We ran DFT-r2SCAN on ScPt2Zn (Pmmn) and found that its atomic volume is 16 Å³ per atom.
When triclinic C7H6N6O2 (No. 2) is calculated with r²SCAN+rVV10, the stiffness matrix element C11 is 43.1 GPa, the stiffness matrix element C12 is 19.5 GPa, the stiffness matrix element C13 is 16.7 GPa, the stiffness matrix element C22 is 22.0 GPa, the stiffness matrix element C23 is 11.1 GPa and the stiffness matrix element C33 is 24.0 GPa.